First-principles data

Crystal, Symmetry, Case, Functional, Remark, Result
hexagonal Cd(OH)Cl, P63mc, "(10-10)-oriented surface, half a layer of O2H2 termination above CdCl, from the bulk band edges", hybrid DFT (HSE06), -, electron affinity (EA) 4.35 eV
Rb2Pd3Se4, Fddd, interstitial Pd, r²SCAN+rVV10 with HSE06 band edges, further charges may be stable, number of unpaired electrons per defect of charge +1 1; number of unpaired electrons per defect of charge 0 0.00